DFT results

| Compound | Symmetry | System | Method | Result |
|---|---|---|---|---|
| Co1 Ir7 Ti4 | C2/m, no. 12 | at 10 GPa | r2SCAN | DOS near E_F (about ±0.4 eV) 1.129 states/eV per atom |
| As1 Cu1 Hg1 | P4/nmm, no. 129 | at 1.5 GPa | r2SCAN | DOS near E_F (about ±0.2 eV) 0.317 states/eV per atom |
| Hf3 O8 Zr1 | Pmm2, no. 25 | - | HSE06 | theoretical energy gap 6.03 eV |
| Al1 C2 Hg1 Sc6 | P4/mmm, no. 123 | - | LDA (VWN) | DOS near E_F (about ±0.2 eV) 0.768 states/eV per atom |